First-principles data

At the r²SCAN level, AgInMnZn [P4mm] (-1.5% uniaxial deformation along [110]) (remark: doubtful) shows a spin polarization P close to the Fermi level of -37.83 % and a ΔE vs. the undeformed cell of 1.234 meV/atom. According to HISS, CdLi2Se2SnTe2 [Fmm2] has a theoretical E_gap of 1.81 eV.